DFT results

| compound | space group | case | functional | remark | result | lab value |
|---|---|---|---|---|---|---|
| MnN | Fm-3m | - | HISS | not the ground state | largest local magnetic moment (spin contribution) 3.635 Bohr magnetons | MnN (θ, tetragonally distorted rocksalt, I4/mmm): ordered moment 3.3 μB (for Mn, 298 K, neutron powder diffraction) |
| lanthanum bismuth ruthenium oxide LaBiRu₂O₆ | #44 | neutral oxygen monovacancy (site 3 of 3), supercell size: 30 atoms | DFT-PBEsol | - | electronic density of states near the Fermi level (within about 0.4 eV) 0.567 states/eV per atom; DOS spin polarization near EF -12.77 %; total magnetic moment per cell 3.16 Bohr magnetons; largest local magnetic moment (spin contribution) 0.463 Bohr magnetons | - |
| MoNi₃ intermetallic | #223 | neutral nickel monovacancy, supercell size: 32 atoms | DFT-HSE06 | - | theoretical ε(lowest unoccupied) − ε(highest occupied) 0.000 eV | - |
| Y3C2 | R-3m | - | DFT (LDA) | - | electronic density of states near the Fermi level (within about 0.2 eV) 0.372 states/eV per atom | - |
| potassium silver arsenide K₂AgAs | #63 | manganese at the silver position, doped with 25% manganese | DFT-HSE06 | doubtful | theoretical largest Eg near the Fermi energy 0.696 eV | - |
| Mo₃S₂Se₄ | - | neutral selenium monovacancy (site 1 of 4) in a sheet, supercell size: 27 atoms | DFT-HSE06 | - | thickness t measured between outermost atomic centres 3.400 Å; mean radial shift ⟨Δr⟩ of the defect's first neighbours (negative if inward) -0.033 Å; maximum host-atom displacement 0.088 Å | - |
| Mo₃TiS₇Se | #6 | neutral sulfur monovacancy (site 7 of 7), supercell size: 24 atoms | GFN1-xTB (tight binding) | doubtful: it relaxed to a cell whose proportions differ from the given one's by over 8% | electronic density of states near the Fermi level (within about 0.4 eV) 0.476 states/eV per atom | - |
| Ti₅WCo₄ intermetallic | #123 | (1 0 1) slab, 11.8-Å-thick slab | DFT-PBEsol | - | work function Φ 4.20 eV | - |
| Cu₆PtPdCdMg₃ | #160 | - | PET-OMat-S (machine-learned potential) | - | formation enthalpy -0.27 eV/atom | - |
| Ag₃Cu₂ intermetallic | #99 | (1 1 0) slab, 8.1-Å-thick slab | r2SCAN+D3(BJ)+SOC | doubtful | electronic density of states near the Fermi level (within about 0.2 eV) 0.322 states/eV per atom | - |
| potassium tantalum tin oxide K₂TaSnO₆ | #225 | - | DFT-PBEsol | - | electronic density of states near the Fermi level (within about 0.4 eV) 0.500 states/eV per atom | - |
| LuPb₂ intermetallic | #139 | (1 0 0) slab, 9.6-Å-thick slab | vdW-DF2 | - | electronic density of states near the Fermi level (within about 0.2 eV) 1.015 states/eV per atom | - |